Simulation summary

compound & space group & case & theory & largest spin moment on one atom [μB] \\
\hline
TaS2 & R-3m & V substituting for Ta, 1 in 8 & HSE06+D3(BJ) & 1.819 \\